First-principles data

- MoPO5 (#15), at a pressure of 4 GPa: r2SCAN maximum first-shell P–neighbour separation r_max 1.532 Å, (V − V_0)/V_0 -6.353 %